{"formula": "moissanite-6H (SiC)", "case": "(0001) biaxial strain, ε = +2.4%", "xc": "WC", "computed band gap E_g [eV]": 1.8, "experiment": "unstrained SiC (α (mainly 6H), P63mc): band gap 2.86 eV (298 K)"}
{"formula": "ScPt2In", "sg": "P4/mmm", "xc": "HSE06", "electronic density of states near the Fermi level (within about 0.2 eV) [states/eV per atom]": 0.321, "G_VRH [GPa]": 55.04, "aggregate Young's modulus Y (VRH) [GPa]": 147.5, "c11 [GPa]": 198.2, "c12 [GPa]": 151.9, "c13 [GPa]": 108.8}
{"formula": "SnThLi2Se4", "sg": "P2/m", "case": "(001) biaxial strain, ε = -1%", "xc": "r2SCAN", "V/N [Å^3/atom]": 25}
{"formula": "Zr4Sn3HfP2", "sg": "Fmmm", "xc": "LDA", "computed band gap E_g [eV]": 0.0}
{"formula": "BaCu2GaGe", "sg": "I-4m2", "xc": "PBEsol", "computed band gap E_g [eV]": 0.0}
{"formula": "cristobalite-type AlPO4", "sg": "I-4", "xc": "HSE06+BSE", "binding energy of the lowest zero-momentum exciton [eV]": 1.465, "index of refraction at 589 nm (excitons included)": 1.504, "experiment": "AlPO4 (cristobalite type): refractive index 1.465 (at 589 nm)"}
{"formula": "LaBa2S3", "sg": "P-3m1", "case": "at the lattice parameters of Ca2LaS3", "xc": "HSE06", "lowest zone-center optical phonon frequency (negative if imaginary) [cm-1]": 109.4}
{"formula": "BiBa", "sg": "P-6m2", "xc": "LDA", "bulk modulus B_0 [GPa]": 31}